Calculated properties

Pt<sub>2</sub>VNb (space group P4/mmm) by PBEsol+DMFT → highest long-lived on-site d-electron moment in the paramagnetic (PM) phase 0.410 μB, largest instantaneous d-electron local moment 1.940 μB, effective mass enhancement 1.282
SnNbS3Se (space group P3m1) by PBEsol+DMFT → highest long-lived on-site d-electron moment in the paramagnetic (PM) phase 0.259 μB, largest instantaneous d-electron local moment 1.679 μB, effective mass enhancement 1.193
Ta2MoVS8 (space group Pmm2) by PBEsol+DMFT → highest long-lived on-site d-electron moment in the paramagnetic (PM) phase 0.862 μB, largest instantaneous d-electron local moment 1.939 μB, effective mass enhancement 1.546
CuCo (space group Pm-3m) by PBEsol+DMFT → highest long-lived on-site d-electron moment in the paramagnetic (PM) phase 1.229 μB, largest instantaneous d-electron local moment 1.703 μB, effective mass enhancement 3.441
MnIrCoGe (space group F-43m), at 12 GPa by PBEsol+DMFT → highest long-lived on-site d-electron moment in the paramagnetic (PM) phase 3.492 μB, largest instantaneous d-electron local moment 3.658 μB
RuSc<sub>2</sub>PbO<sub>6</sub> (space group R3), under biaxial strain of +2% in the (0001) plane by PBEsol+DMFT → highest long-lived on-site d-electron moment in the paramagnetic (PM) phase 1.729 μB, largest instantaneous d-electron local moment 2.079 μB
Cu2MnSbS4 (space group I-42m) by PBEsol+DMFT → highest long-lived on-site d-electron moment in the paramagnetic (PM) phase 4.308 μB, largest instantaneous d-electron local moment 4.372 μB
PdNb<sub>3</sub> (space group P4/mmm) by PBEsol+DMFT → highest long-lived on-site d-electron moment in the paramagnetic (PM) phase 0.141 μB, largest instantaneous d-electron local moment 1.764 μB, effective mass enhancement 1.133
half-Heusler NiLuSb (space group F-43m), under 8 GPa by PBEsol+DMFT → highest long-lived on-site d-electron moment in the paramagnetic (PM) phase 0.006 μB, largest instantaneous d-electron local moment 0.946 μB
Co5Al4Pb (space group P4/mmm) by PBEsol+DMFT → highest long-lived on-site d-electron moment in the paramagnetic (PM) phase 0.269 μB, largest instantaneous d-electron local moment 1.356 μB, effective mass enhancement 1.510
GaCoGe (space group F-43m) by PBEsol+DMFT → highest long-lived on-site d-electron moment in the paramagnetic (PM) phase 0.138 μB, largest instantaneous d-electron local moment 1.340 μB, effective mass enhancement 1.258
PtTiS<sub>2</sub>Se<sub>2</sub> (space group P3m1) by PBEsol+DMFT → highest long-lived on-site d-electron moment in the paramagnetic (PM) phase 0.055 μB, largest instantaneous d-electron local moment 1.452 μB